Calculated properties

LDA run on ZrWMo2Se2Te6 (space group Pm) finished: DOS within ~0.4 eV of EF = 0.435 states/eV per atom
PBE+D3(BJ) run on Te (tellurium) (space group Cmmm, #65) finished: DOS within ~0.4 eV of EF = 0.589 states/eV per atom, total energy with respect to the P3121 structure = 23.91 meV atom⁻¹
LDA run on MoNb3S7Se (space group P3m1, #156), +1% (0001) biaxial strain (remark: doubtful) finished: DOS within ~0.4 eV of EF = 0.542 states/eV per atom
r²SCAN run on C3Hf8N3 (space group C2/m, #12), +1% (001) biaxial strain finished: DOS within ~0.4 eV of EF = 0.417 states/eV per atom, strain energy Es = 3.092 meV atom⁻¹, ⟨σ∥⟩ (tension positive) = 3.900 GPa
r²SCAN run on ruthenium iron nickel silicide (Ru2FeNiSi8) (space group R3m, #160) finished: DOS within ~0.4 eV of EF = 0.409 states/eV per atom
AM05 run on LuFe6Ge3Si3 (space group P-6m2), spins ferromagnetic finished: DOS within ~0.4 eV of EF = 0.831 states/eV per atom, spin polarisation near the Fermi level = -44.25 %, maximum site-projected spin moment = 1.182 μ_B
PBEsol run on hafnium tantalum tungsten carbide (HfTa4W2C7) (space group R3m, #160), ε_biax = +1.5% in the (0001) plane, all other strains zero finished: DOS within ~0.4 eV of EF = 0.347 states/eV per atom, strain energy Es = 11.44 meV atom⁻¹, ⟨σ∥⟩ (tension positive) = 11.10 GPa
optB88-vdW run on C5NNb6 (space group C2/m, #12) finished: DOS within ~0.4 eV of EF = 0.352 states/eV per atom
PBEsol run on nickel aluminum germanide (Ni9Al2Ge) (space group P4/mmm, #123) (remark: doubtful) finished: DOS within ~0.4 eV of EF = 0.773 states/eV per atom, spin polarisation near the Fermi level = -23.22 %
r²SCAN run on cobalt nickel silicide (CoNiSi4) (space group R-3m, #166) finished: DOS within ~0.4 eV of EF = 0.179 states/eV per atom
LDA run on C2Ge2HfSi3 (space group P3m1, #156) finished: DOS within ~0.4 eV of EF = 0.259 states/eV per atom
PBE run on Ti2CoNiGe2 (space group Pmn21), -1.2% biaxial strain in the (001) plane finished: DOS within ~0.4 eV of EF = 0.736 states/eV per atom, strain energy Es = 3.259 meV atom⁻¹, ⟨σ∥⟩ (tension positive) = -3.069 GPa
r²SCAN run on C14 HfAl2 (space group P63/mmc), +2% biaxial strain in the (0001) plane (remark: doubtful: the average over energy may be far from the value at the Fermi level itself, and can even change the other way) finished: DOS within ~0.4 eV of EF = 0.348 states/eV per atom
LAK run on titanium platinum silicide (TiPtSi2) (space group Pmmm, #47) finished: DOS within ~0.4 eV of EF = 0.509 states/eV per atom
WC run on gamma-Fe2SiO4 (space group Fd-3m), on the lattice of Pd2SiO4 finished: DOS within ~0.4 eV of EF = 0.464 states/eV per atom, spin polarisation near the Fermi level = -99.98 %, maximum site-projected spin moment = 3.524 μ_B; vs measured: unstrained Fe2SiO4 (olivine, Pnma): ordered moment 3.9 μB (for Fe, Fe II site, neutron diffraction)
r²SCAN run on magnesium rhodium phosphide (MgRh6P4) (space group P-6m2, #187), ε_biax = +2% in the (0001) plane, all other strains zero finished: DOS within ~0.4 eV of EF = 0.451 states/eV per atom, strain energy Es = 16.01 meV atom⁻¹, ⟨σ∥⟩ (tension positive) = 9.114 GPa
PBE run on NbCrP (space group Pnma) finished: DOS within ~0.4 eV of EF = 0.772 states/eV per atom, spin polarisation near the Fermi level = 17.90 %, maximum site-projected spin moment = 1.276 μ_B
PBE run on titanium aluminum carbide (Ti3Al3C5) (space group P63/mmc, #194), +2% (0001) biaxial strain finished: DOS within ~0.4 eV of EF = 0.147 states/eV per atom
RPBE run on lanthanum antimonide (La5Sb3) (space group P63/mcm, #193), in the unit cell of La5Pb3 finished: DOS within ~0.4 eV of EF = 1.149 states/eV per atom
PBEsol run on TaSTe (space group F-43m) (remark: doubtful: the average over energy may be far from the value at the Fermi level itself, and can even change the other way) finished: DOS within ~0.4 eV of EF = 0.646 states/eV per atom
PBEsol run on AsNO2Sr (space group P4/mmm, #123) finished: DOS within ~0.4 eV of EF = 0.249 states/eV per atom
LDA run on ordered PdTeSe0.5S0.5 (space group P3m1, #156), P3m1 ordering, 12% unlike pairs finished: DOS within ~0.4 eV of EF = 0.442 states/eV per atom, relative energy vs. the P3m1 ordering with 50% heteroatomic pairs = 20.11 meV atom⁻¹
PBEsol run on ordered Ta0.5Nb0.5N (space group P-6, #174), -1.5% (0001) biaxial strain finished: DOS within ~0.4 eV of EF = 0.132 states/eV per atom, strain energy Es = 10.85 meV atom⁻¹, ⟨σ∥⟩ (tension positive) = -10.23 GPa
LDA run on ordered Sn0.5Ge0.5Te2 (space group Cmc21, #36), +0.75% (010) biaxial strain finished: DOS within ~0.4 eV of EF = 0.423 states/eV per atom
revPBE run on ordered Hf0.5Ti0.5CuGe (space group I4mm, #107) finished: DOS within ~0.4 eV of EF = 0.373 states/eV per atom
LDA run on intermetallic Al2Pt (space group I4/mcm, #140), in the unit cell of Al2Cu finished: DOS within ~0.4 eV of EF = 0.309 states/eV per atom
r²SCAN run on ordered NiSi0.25Ge0.75 (space group Pmn21, #31), uniaxially strained by -3% along [001] finished: DOS within ~0.4 eV of EF = 0.270 states/eV per atom, uniaxial stress σ (positive in tension) = -4.131 GPa
vdW-DF run on ordered Sn0.5Ge2.5C (space group P3m1, #156) finished: DOS within ~0.4 eV of EF = 0.179 states/eV per atom
PBE run on TiTa2Co9 (space group P4/mmm), at 7.5 GPa finished: DOS within ~0.4 eV of EF = 1.035 states/eV per atom
GFN1-xTB (tight binding) run on tantalum molybdenum sulfide (TaMo3S8) (space group P-6m2, #187), -1.5% (0001) biaxial strain (remark: doubtful: it relaxed to a cell whose proportions differ from the given one's by over 8%) finished: DOS within ~0.4 eV of EF = 0.211 states/eV per atom, strain energy Es = 4.717 meV atom⁻¹, ⟨σ∥⟩ (tension positive) = -3.013 GPa
revPBE run on MnFe6Co (space group P4/mmm), P4/mmm order with 0% unlike pairs finished: DOS within ~0.4 eV of EF = 0.866 states/eV per atom, spin polarisation near the Fermi level = 26.74 %, maximum site-projected spin moment = 2.371 μ_B
optB88-vdW run on NbWMo2Se8 (space group Pmm2), +0.8% biaxial strain in the (010) plane (remark: doubtful) finished: DOS within ~0.4 eV of EF = 0.259 states/eV per atom